compound & case & functional & remark & result \\
\hline
tetragonal (P42/nmc) Hf0.5Zr0.5O2 with Gd on 6.25% of the cation sites and compensating vacancies on 1.56% of the O sites & clamped to the polar phase's (111) plane at 0% biaxial strain, in its own lowest orientation, one quasi-random Hf15Zr15Gd2O63 cell & r²SCAN+rVV10 & the tetragonal cell is distorted, and is tetragonal only on average & Z*(Gd), mean 4.02 e; Z*(Hf), mean 5.25 e; Z*(Zr), mean 5.37 e; Z*(O), mean -2.66 e \\
ZrO$_2$ (polar orthorhombic, No. 29) doped with Gd and Nb on 3.12% and 3.12% of the cation sites respectively & fully relaxed, single Zr$_{30}$GdNbO$_{64}$ SQS & r²SCAN+rVV10 & - & Z*(Gd), mean 4.10 e; Z*(Zr), mean 5.38 e; Z*(Nb), mean 6.26 e; Z*(O), mean -2.69 e \\
vacancy-compensated Gd-doped HfO$_2$ (monoclinic, P21/c) with 6.25% Gd on cation sites and 1.56% vacancies on O sites & epitaxially strained to the (111) plane of the polar phase at +2% biaxial strain, in its own lowest-energy orientation, single Hf$_{30}$Gd$_2$O$_{63}$ SQS & r²SCAN+rVV10 & - & Z*(Gd), mean 3.95 e; Z*(Hf), mean 5.13 e; Z*(O), mean -2.57 e \\
tetragonal (P42/nmc) HfO2 with Gd on 12.5% of the cation sites and compensating vacancies on 3.12% of the O sites & clamped to the polar phase's (001) plane at -2% biaxial strain, in its own lowest orientation, one quasi-random Hf28Gd4O62 cell & r²SCAN+rVV10 & the tetragonal cell is distorted, and is tetragonal only on average & Z*(Gd), mean 4.03 e; Z*(Hf), mean 5.20 e; Z*(O), mean -2.61 e \\